DFT results

[r2SCAN+rVV10] V-Mn-Al compound VMnAl2 (#123), neutral Al-on-vanadium antisite defect (Al_V), 32-atom cell, from the pure elements (remark: doubtful: it includes the strain energy of another functional's geometry): formation enthalpy = 0.09 eV
[DFT-r2SCAN] As7 Ga8 P1 (#25), neutral vacancy on the Ga sublattice (VGa) (site 5 of 5), 32-atom cell, from the pure elements: formation enthalpy = 4.10 eV
[r2SCAN+D4] O2I (P21/c), neutral I vacancy (4-fold site), 24-atom cell, O-rich (remark: doubtful: it includes the strain energy of another functional's geometry): formation enthalpy = 0.70 eV
[PET-OMat-S (machine-learned potential)] indium gallium aluminum antimonide In2GaAlSb4 (#115), neutral vacancy on the Sb sublattice (VSb) (next to 2 Ga and 2 In), 32-atom cell, from the pure elements: formation enthalpy = 2.18 eV
[DFT-HSE06] Hf4Zr2C3N3 (Pmm2), neutral Hf vacancy (site 3 of 4), 24-atom cell, from the pure elements (remark: doubtful: it includes the strain energy of another functional's geometry): formation enthalpy = 6.61 eV
[vdW-DF-C09] Ge2 Hf3 Pd4 Si2 (#12), neutral vacancy on the Pd sublattice (VPd), 33-atom cell, from the pure elements (remark: doubtful: it includes the strain energy of another functional's geometry): formation enthalpy = 1.94 eV
[DFT-HSE06] barium gallium antimonide Ba6GaSb2 (#157), neutral interstitial O atom (O_i), 27-atom cell, from the pure elements (remark: doubtful: it includes the strain energy of another functional's geometry): formation enthalpy = -5.12 eV
[DFT (LDA)] ScGe2TaO8 (I-4), neutral Ge vacancy (site 2 of 2), 24-atom cell, from the pure elements (remark: doubtful: it includes the strain energy of another functional's geometry): formation enthalpy = 11.80 eV
[MACE-MPA-0 (machine-learned potential)] Cl4 Ge1 Mn1 (#12), neutral interstitial H atom (H_i), 36-atom cell, from the pure elements (remark: doubtful: it includes the strain energy of another functional's geometry): formation enthalpy = 1.04 eV
[DFT (LDA)] BaH4O3 (Pmc21), neutral O vacancy (4-fold site), 32-atom cell, from the pure elements (remark: doubtful: it includes the strain energy of another functional's geometry): formation enthalpy = 4.46 eV
[DFT-HSE06] Ta2IrGa3 (P63/mmc), neutral Ir vacancy, 36-atom cell, from the pure elements (remark: doubtful: it includes the strain energy of another functional's geometry): formation enthalpy = 2.01 eV
[DFT-HSE06] F6 Pd1 Sb1 (#225), neutral vacancy on the Pd sublattice (VPd), 32-atom cell, from the pure elements (remark: doubtful: it includes the strain energy of another functional's geometry): formation enthalpy = -1.59 eV
[r2SCAN+D3(BJ)] Al3 N1 P2 (#186), neutral Al-on-P antisite defect (AlP) (site 2 of 2), 48-atom cell, from the pure elements (remark: doubtful): formation enthalpy = 4.08 eV
[DFT-HSE06] Sr-Mg-Cu compound SrMgCu2 (#194), neutral vacancy on the Sr sublattice (VSr), 32-atom cell, from the pure elements (remark: doubtful: it includes the strain energy of another functional's geometry): formation enthalpy = 2.42 eV
[AM05] Zr-In compound Zr2In (#194), neutral interstitial H atom (H_i), 36-atom cell, Zr-rich (remark: doubtful: it includes the strain energy of another functional's geometry): formation enthalpy = -0.53 eV
[DFT-r2SCAN] tin germanide SnGe13 (#44), neutral vacancy on the Ge sublattice (VGe) (site 2 of 7), 28-atom cell, Ge-rich: formation enthalpy = 2.01 eV
[r2SCAN+D3(BJ)] S2 Sb6 Te7 (#2), neutral vacancy on the Te sublattice (VTe) (site 2 of 4), 30-atom cell, from the pure elements (remark: doubtful: it includes the strain energy of another functional's geometry): formation enthalpy = 1.17 eV
[DFT-r2SCAN] indium gallium aluminum arsenide In4GaAl2As7 (#1), neutral vacancy on the Al sublattice (VAl) (site 1 of 2), 28-atom cell, from the pure elements (remark: doubtful: it includes the strain energy of another functional's geometry): formation enthalpy = 4.17 eV
[DFT-HSE06] Hg2Zn4SeTe5 (Cm), neutral Zn vacancy (site 3 of 4), 36-atom cell, from the pure elements (remark: doubtful: it includes the strain energy of another functional's geometry): formation enthalpy = 3.21 eV
[rev-vdW-DF2] Ge5 Mo1 Si5 W4 (#8), neutral vacancy on the Si sublattice (VSi) (site 3 of 5), 30-atom cell, from the pure elements (remark: doubtful: it includes the strain energy of another functional's geometry): formation enthalpy = 1.77 eV
[SCAN] S1 Se1 W1 (#62), neutral vacancy on the S sublattice (VS), 24-atom cell, from the pure elements (remark: doubtful: it includes the strain energy of another functional's geometry): formation enthalpy = 3.44 eV
[DFT-PBEsol] Cl2 H8 Mn1 N4 (#12), neutral vacancy on the Cl sublattice (VCl), 45-atom cell, from the pure elements: formation enthalpy = 3.97 eV
[DFT-HSE06] TaCu2Zn3 (P4/mmm), neutral Cu-on-Ta antisite, 24-atom cell, from the pure elements (remark: doubtful: it includes the strain energy of another functional's geometry): formation enthalpy = 0.76 eV
[BLYP] F2 H1 Li1 (#194), neutral vacancy on the Li sublattice (VLi), 32-atom cell, from the pure elements (remark: doubtful: it includes the strain energy of another functional's geometry): formation enthalpy = 7.51 eV